Calculated properties

formula  space group  method  bulk modulus [GPa]  experiment
Li2HgSiSe4  Pmn21  r²SCAN+rVV10  38  -
titanium sulfide (TiS)  #187  r²SCAN+rVV10  153  -
yttrium niobium carbide (Y<sub>2</sub>Nb<sub>2</sub>C<sub>3</sub>)  #12  r2SCAN  152  -
calcium aluminum antimonide (Ca<sub>3</sub>AlSb<sub>3</sub>)  #62  r²SCAN+rVV10  43  bulk modulus 39.1 GPa (speed of sound)
Ag2BeSnTe4  I-4  r2SCAN  46  -
scandium hafnium niobium carbide (ScHfNb<sub>2</sub>C<sub>4</sub>)  #160  r2SCAN  252  -
LaZrIr  P4/nmm  r2SCAN  99  -
silver indium aluminum oxide (Ag<sub>2</sub>InAlO<sub>4</sub>)  #10  r2SCAN  147  -